Computed values

hexagonal CuHgAs (P63mc) by HSE06 (remark: doubtful: it relaxed to a cell whose proportions differ from the given one's by over 8%) => calculated band gap 0.00 eV